DFT results

With the study of adsorption in HSE06 (starting from r2SCAN's structures), we obtain for the (001) face of AgCuHgI$_{4}$ (I$\bar{4}$) a ΔE$_{ads}$(CO) at the HSE06 level of -0.55 eV.